Computed values

compound; method; E − E(MoSi2-type) [meV per atom]
beta-WSi2; PET-OMAD-S (machine-learned potential); 58.06